First-principles data

* trigonal ordered Ta0.5Nb0.5N [P-3m1, No. 164], neutral N interstitial, 36-atom cell, from the pure elements: DFT (PBEsol) energy of formation 3.08 eV
* tetragonal Au4Ag [I4/m, No. 87]: DFT (PBEsol) N(E) within ~0.4 eV of EF 0.275 states/eV per atom, Hill shear modulus 29.40 GPa, Hill Young's modulus EH 83.20 GPa, elastic constant C11 195.7 GPa, elastic constant C12 141.2 GPa, elastic constant C13 152.4 GPa
* monoclinic SrSbS2I [P21/m, No. 11], (110) facet, 12.6 Å film: HISS (remark: doubtful: the cells may differ in a second way, such as a distortion that only some of them made, so their differences needn't come from the stated change) calculated band gap 3.00 eV
* cubic TiNb2Mo [Fm-3m, No. 225], Nb-site Sn, 1 in 32: r2SCAN+rVV10 energy of substitution -1.02 eV